First-principles data

crystal, space group, functional, remark, mixing enthalpy with respect to R3 Ir4Sb4TeSe3 and R3 Co4Sb4TeSe3 [meV per atom]
Co3IrSb4TeSe3, "R3, No. 146", optB88-vdW+U, doubtful: it includes the strain energy of another functional's geometry, -0.918
CoIr3Sb4TeSe3, "R3, No. 146", MS2, doubtful: it includes the strain energy of another functional's geometry, 14.81